| compound | system | theory | remark | result |
|---|---|---|---|---|
| gas-phase dissociative ionization e⁻ + NiMe → Ni + CH3⁺ + 2 e⁻ | - | ωB97M-V//ωB97X-D3(BJ) | not checked against measurements; the double hybrid and the other functionals disagree | reaction threshold energy from thermochemistry at 0 K 12.36 eV |
| gas-phase reaction e + Ga(NH3) → NH3⁺ + Ga + 2e | - | PBE0-D3(BJ)//ωB97X-D3(BJ) | not checked against measurements | reaction threshold energy from thermochemistry at 0 K 10.42 eV |
| amorphous In-Zn oxide (In:Zn = 1:3) | Zn atom (neighbours O at 1.94, 1.97, 2.03 and 2.24 Å; nearest metal Zn at 2.75 Å; 2.28 Å from the defect) at an O vacancy (charge +1; the missing O was bonded to 2 In and 2 Zn; nearest metals In at 1.8 Å, Zn at 2.3 Å, In at 2.6 Å, Zn at 3.2 Å and Zn at 3.3 Å) | DFT (r2SCAN) | not checked against measurements; a learned potential made the glass; it may ionize in a larger cell; the isotropic part lacks core polarization; this form is never the stable one in HSE06 | isotropic ⁶⁷Zn hyperfine coupling constant 17.1 MHz; smallest-magnitude ⁶⁷Zn A-tensor principal component 15.0 MHz; intermediate-magnitude principal value of the ⁶⁷Zn hyperfine tensor 16.3 MHz; largest-magnitude principal value of the ⁶⁷Zn hyperfine tensor 20.0 MHz |
| a-Al2O3 (7.2 OH/nm²) | reaction O-H* + AlMe2(OiPr) → O-AlMe2* + iPrOH (AlMe2(OiPr) = isopropoxodimethylaluminium) at a full inhibitor layer of aniline (bound by aniline + OH* → C6H6N* + H2O; 4.5 per nm²), lateral cell area 1.11 nm², under 10 Pa of gas | transition-state theory on optB88-vdW//r²SCAN+rVV10 | not checked against measurements; a higher saddle may lie on the way; one patch of a glass that a learned potential made; the slab has a lower form; with estimated vibrations | common logarithm of the net per-site reaction rate in s⁻¹ at 150 °C, competition from other reactions ignored -32.0; common logarithm of the net per-site reaction rate in s⁻¹ at 250 °C, competition from other reactions ignored -26.4; common logarithm of the net per-site reaction rate in s⁻¹ at 350 °C, competition from other reactions ignored -22.5 |
| dissociative (e,2e) reaction of gas-phase MgS yielding Mg⁺ and atomic S | - | r²SCAN-D4//ωB97X-D3(BJ) | not checked against measurements | reaction threshold energy from thermochemistry at 0 K 9.70 eV |
| gaseous Cu(NMe2)⁺ | doublet, cation of: (dimethylamido)copper | ωB97X-D3(BJ) | a structure keeps a stray imaginary mode | zero-point energy 2.186 eV |
| amorphous indium gallium zinc oxide with an atomic ratio of In:Ga:Zn = 1:3:6 | O atom (bonded to 2 In and 2 Zn; 3.97 Å from the defect) at an O vacancy (charge 0; the missing O was bonded to 1 Ga and 3 Zn; nearest metals Zn at 1.5 Å, Ga at 1.5 Å, Zn at 2.0 Å, Zn at 2.3 Å and Zn at 3.4 Å) | HSE06 on r²SCAN geometries | such values missed their lab check; a learned potential made the glass | ¹⁷O C_Q -2.75 MHz |
| hcp–bcc heterophase boundary joining Os(0001) to W(110) | bottom layer named first, 15:14 surface-cell coincidence, residual strain ≤ 1%, close-packed rows at 11° to those of the preceding crystal | r²SCAN + Landauer transport | this method missed its lab check; an idealized interface | resistance-area product 1.25 fΩ m²; R̄ (incident from bottom Os) 68.3 %; R̄ (incident from top W) 44.6 %; ballistic Landauer conductance per unit area 0.4530 ×10¹⁵ S/m² |